Simulation summary

## La-Pd-In compound La2Pd7In12 (#174)
r²SCAN results
occupation n_5d per La atom: 2.0
La 5d-band center vs. EF (occupied states): -2.24 eV
occupation n_4f per La atom: 0.2
La 4f-band center vs. EF (occupied states): -1.52 eV
occupation n_4d per Pd atom: 9.3
Pd 4d-band center vs. EF (occupied states): -3.36 eV

## strontium plutonium hafnium oxide Sr2PuHfO6 (#12)
r²SCAN results
magnetic moment at the Pu site: 3.54 Bohr magnetons

## C18H20Ag2N4O6S2 (P-1)
r²SCAN+rVV10 results
occupation n_2p per N atom: 3.9
VBM-referenced center of mass of the occupied N 2p partial DOS: -4.56 eV
occupation n_1s per H atom: 0.7
VBM-referenced center of mass of the occupied H 1s partial DOS: -5.83 eV
occupation n_3p per S atom: 1.5
VBM-referenced center of mass of the occupied S 3p partial DOS: -7.83 eV

## UTa2OS6Cl6 (P-1)
r²SCAN+rVV10 results
magnetic moment at the U site: 1.71 Bohr magnetons